{"compound": "Mg7Ni8O20", "space_group": "I-4, #82", "system": "temperature: 300", "method": "Boltzmann equation in PET-OMat, on a structure that the potential relaxed and DFT didn't", "directionally averaged lattice contribution to the thermal conductivity at 300 K (MLFF + BTE) [W/m·K]": 7.74, "lattice thermal conductivity along the most conductive direction at 300 K from the Boltzmann transport equation with a machine-learned potential [W/m·K]": 7.75, "lowest directional lattice thermal conductivity at 300 K from the Boltzmann transport equation with a machine-learning interatomic potential [W/m·K]": 7.74, "lattice thermal conductivity anisotropy ratio κ_max/κ_min at 300 K (BTE, machine-learned potential)": 1.00, "average isotopically pure lattice thermal conductivity at 300 K (BTE, machine-learning potential) [W/m·K]": 7.77, "mean ratio of phonon linewidth to phonon frequency at 300 K from the Boltzmann equation with MLIP force constants [%]": 1.98}